First-principles data

Task: estimate the HSE06 result for the RuSi$_4$P$_4$ (101) surface [P1, #1] (terminated by P over P and Si, from the bulk band edges).
Answer: ionization potential (IP) 5.90 eV

Q: What does r2SCAN give for the CaZn$_3$(CO$_3$)$_4$ (11$\bar{2}$3) surface [R32, #155] (terminated by O over 2 O, O and Ca, from the bulk band edges)?
A: The ionization potential (IP) is 6.73 eV.